- reaction Ru(acac)2(CO)2* → Ru(acac)(CO)2* + acac* on Ru(0001), acac: acetylacetonate: RPBE//rev-vdW-DF2 (remark: DFT didn't follow the whole path) ETS relative to the gas-phase reactant 1.31 eV